First-principles data

Q: What does RPBE give for the (10$\bar{1}$0) ScMn$_2$ Laves phase surface (12.6 Å slab) (remark: doubtful: it includes the strain energy of another functional's geometry)?
A: The E$_{surf}$ is 2.01 J m-2.

Task: estimate the MACE-MPA-0 (machine-learned potential) result for TaWGe$_4$ (Cmmm, orthorhombic).
Answer: enthalpy of formation -0.07 eV atom⁻¹

Q: What does PBE+D3(BJ) give for a sheet of In2SeS (R3m) (2 layers)?
A: The average distance from each atom to its closest neighbor is 2.593 Å, the thickness t measured between outermost atomic centres is 13.48 Å and the mean spacing of neighbouring layers is 8.205 Å.

Task: estimate the AM05 result for a neutral vacant Cu site in AgCuAl (Imm2, orthorhombic) (pure-element reservoirs, 27-atom supercell) (remark: doubtful: it includes the strain energy of another functional's geometry).
Answer: formation energy 0.53 eV

Task: estimate the GGA-PBE result for the (1 1 0) L10 CoPt surface (P4/mmm, tetragonal) (11.3 Å slab) (remark: doubtful: it includes the strain energy of another functional's geometry).
Answer: E$_{surf}$ 2.15 J m-2

Task: estimate the r²SCAN result for Sb substituting for Te (site 4 of 6) in MgCdTe2 (P3m1) (1 in 18).
Answer: lattice constant a 4.589 Å, unit cell dimension c 22.69 Å, average distance from the dopant site to its 4 nearest neighbors 2.793 Å and change in cell volume per atom -0.056 %

Q: What does DFT-LDA give for the (1 0 0) α-cristobalite-like carbon dioxide surface (6.1 Å slab)?
A: The electron affinity is 4.82 eV.

Q: What does GGA-PBE give for ordered Mg$_{0.25}$Cd$_{0.5}$Zn$_{0.25}$S (P3m1, trigonal)?
A: The calculated energy gap is 1.58 eV.

Task: estimate the PET-OMat-S (machine-learned potential) result for the (11-20) surface of Al2PAs (R3m) (5.9 Å film).
Answer: E$_{surf}$ 0.82 J m-2

Q: What does r²SCAN give for Sr3GaN3 (P63/m)?
A: The bulk modulus B is 67 GPa.

Task: estimate the GGA-PBEsol result for orthorhombic nickel germanide.
Answer: DOS within ~0.2 eV of E$_F$ 0.274 states/eV per atom

Q: What does GGA-PBEsol give for the (1 1 0) chalcopyrite magnesium silicon nitride surface (I$\bar{4}$2d, tetragonal) (4.9 Å slab)?
A: The ionization potential is 5.06 eV.

Task: estimate the GGA-PBE result for the (1 1 0) L10 NiFe surface (P4/mmm, tetragonal) (7.1 Å slab) (remark: doubtful: the k-mesh, or the interpolation on it, may be too coarse).
Answer: DOS within ~0.2 eV of E$_F$ 1.085 states/eV per atom and electron spin polarization in an energy window around E$_F$ -71.37 %

Task: estimate the LAK result for the (0 0 1) rock-salt lead sulfide surface (14.7 Å slab).
Answer: electron affinity 3.14 eV
Experimentally, PbS (Fm-3m) has an electron affinity of 4.6 eV (300 K).

Q: What does GGA-PBEsol give for C substituting for Ge (next to 1 Si and 3 Sn) in SnSiGe2 (R3m) (25% C)?
A: The lattice constant a is 3.908 Å, the unit cell dimension c is 38.92 Å, the average distance from the dopant site to its 4 nearest neighbors is 2.230 Å and the change in cell volume per atom is -13.42 %.

Q: What does GGA-PBE give for ordered Sn$_{0.5}$Si$_{0.5}$O$_2$ (Cmmm, orthorhombic)?
A: The mean atomic volume is 10.2 Å^3/atom.